Calculated properties

gaseous In(allyl)2⁺, singlet, cation of: bis(allyl)indium by ωB97X-D3(BJ) => Hirshfeld charge of the indium atom 0.81 e, least positive Hirshfeld charge on one allyl ligand 0.09 e, most positive Hirshfeld charge on one allyl ligand 0.10 e
gaseous InMe2(NMe2), name: (dimethylamido)dimethylindium by ωB97X-D3(BJ) => Hirshfeld charge of the indium atom 0.60 e, sum of Hirshfeld atomic charges within each CH3 ligand -0.17 e, partial charge of the N(CH₃)₂ ligand by Hirshfeld partitioning -0.25 e
gaseous InMe(O2CH)⁺, singlet, cation of: (formato)(methyl)indium by ωB97X-D3(BJ) => Hirshfeld charge of the indium atom 1.02 e, methyl ligand charge (Hirshfeld) 0.09 e, Hirshfeld charge on the formato ligand -0.10 e
gaseous In(hfac)⁺, doublet, cation of: (hexafluoroacetylacetonato)indium by ωB97X-D3(BJ) => Hirshfeld charge of the indium atom 0.69 e, Hirshfeld charge on the hexafluoroacetylacetonato ligand 0.31 e, Hirshfeld atomic spin population of indium 0.01, Hirshfeld spin population on the hexafluoroacetylacetonato ligand 0.99
gaseous InH3(OH2)⁻, doublet, in loosely held pieces, anion of: aquatrihydridoindium by ωB97X-D3(BJ) => Hirshfeld charge of the indium atom -0.21 e, Hirshfeld atomic spin population of indium 0.83
gaseous InMe2(OiPr)⁺, doublet, cation of: isopropoxodimethylindium by ωB97X-D3(BJ) => Hirshfeld charge of the indium atom 0.76 e, sum of Hirshfeld atomic charges within each CH3 ligand -0.04 e, Hirshfeld partial charge of the isopropoxo ligand 0.32 e, Hirshfeld atomic spin population of indium 0.01, Hirshfeld spin density on each methyl ligand 0.01, Hirshfeld spin population (N$_{α}$ − N$_{β}$) of the iPrO moiety 0.97